DFT results

Calculations on the (001) surface of TiGeSi in P2/c (6.1 Å film) with DFT (LDA) yield a work function of 4.7 eV.